DFT results

NbCo2B2 (010) surface (Cmc21), 4.7 Å thick | PBEsol | surface energy γ 3.47 J/m²
KNbO3 (P4mm), Ca substituting for K, 25% Ca | LDA | calculated largest energy gap near the Fermi level 1.721 eV | calculated energy gap between occupied and unoccupied states 0.000 eV
Na2CdSiSe2S2 (C2) | HSEsol | direction-averaged hole mass mh (harmonic mean) 0.760 mₑ | mixing energy relative to Na2CdSiSe4 and Na2CdSiS4 in the I-42m structure 2.359 meV/atom
CdHgSSe (100) surface (Pmn21), 6.3 Å thick | BEEF-vdW | ionization energy 6.05 eV
RaSr2S3 (P-3m1), neutral Ra-site vacancy, relative to the pure elements, supercell of 24 atoms | r2SCAN | E_form 7.42 eV
VTe2H (R3m), isolated sheet, N = 2 layers | HISS | calculated direct band gap 2.106 eV
Nb2W3Mo2 (R-3m), neutral W antisite on the Mo site, relative to the pure elements, supercell of 28 atoms | SevenNet-0 (machine-learned potential) | E_form 0.01 eV
ZrPd5As (P4/mmm), neutral As-on-Pd antisite (12-fold site), 28-atom cell | r2SCAN | mean density of states in a window of roughly ±0.4 eV centred on EF 0.430 states/eV per atom
Au3TaSe4 (P-43m), neutral Ta-site vacancy, relative to the pure elements, supercell of 32 atoms | r2SCAN | E_form 4.55 eV
yttrium orthotantalate (Pmn21), neutral Y antisite on the Ta site, supercell size: 24 atoms | mBEEF | calculated largest energy gap near the Fermi level 2.382 eV | calculated energy gap between occupied and unoccupied states 0.767 eV; vs observed: undoped YTaO4 (phase not stated): optical gap 5.0 eV (luminescence excitation spectrum)
Sc3GaO (10-10) surface (P63/mmc), 5.3 Å thick | HSEsol | work function 4.00 eV
MgMn2P2O8F2 (P-1) | r2SCAN | largest local spin magnetic moment μ_spin 3.482 μB
Ti2V2AlN3 (P63/mmc) | HSE06 | formation energy -1.35 eV/atom
zirconium trisulphide (P21/m), substitutional Ag impurity at the Zr site, substituted fraction x = 1/8 | rVV10 | substitution energy 6.69 eV
RhCo2Al4 (R-3m), neutral Co-site vacancy, supercell size: 28 atoms | optB88-vdW | mean density of states in a window of roughly ±0.4 eV centred on EF 0.490 states/eV per atom
copper(II) oxide (P42/mmc), substitutional Te impurity at the Cu site, substituted fraction x = 1/16 | r2SCAN | mean density of states in a window of roughly ±0.4 eV centred on EF 0.589 states/eV per atom
Hf2Zr2TaS10 (P-3m1), neutral H interstitial, relative to the pure elements, supercell of 45 atoms | HSE06+D3(BJ) (remark: doubtful: it includes the strain energy of another functional's geometry) | E_form 1.00 eV
Fe3Co2 (001) surface (I4/mmm), 21.1 Å thick | PBEsol | mean density of states in a window of roughly ±0.2 eV centred on EF 0.859 states/eV per atom | spin polarisation in the vicinity of the Fermi level -60.71 % | largest local spin magnetic moment μ_spin 2.884 μB
CoPd2Ni5 (001) surface (Immm), 22.5 Å thick | r2SCAN | net spin moment 0.78 μB/atom
Nb3V2C2N3 (P3m1), neutral N-site vacancy (next to 6 Nb), relative to the pure elements, supercell of 40 atoms | HSE06 (remark: doubtful: it includes the strain energy of another functional's geometry) | E_form 3.26 eV
ZnO (I4/m) | HSEsol | calculated direct band gap 2.674 eV; vs observed: ZnO (P63mc): band gap 3.2 eV (bulk)
AuSb3Se3 (P21/m), substitutional Bi impurity at the Sb site (next to 2 Au and 3 Se), substituted fraction x = 1/12 | r2SCAN | unit-cell parameter a 8.198 angstrom | b-axis lattice constant 3.994 angstrom | cell parameter along the c axis 11.48 angstrom | average of the 5 shortest interatomic distances from the doping site 2.884 angstrom | ΔV_atom/V_atom 0.795 %
Mn2FeCoC4 (C2) | HSE06 | calculated bandgap energy 0.00 eV
Zr4N5 (100) surface (I4/m), 7.2 Å thick | MS0 | mean density of states in a window of roughly ±0.2 eV centred on EF 0.171 states/eV per atom